Calculated properties

[LAK on r2SCAN geometries] amorphous InGaZnO4 of low density (4.75 g/cm³), O atom (bonded to 2 Ga and 1 Zn at 1.84 to 1.95 Å), defect-free, quenched sample 5 (remark: such values missed their lab check; a learned potential made the glass): quadrupole coupling C_Q of ¹⁷O = 4.76 MHz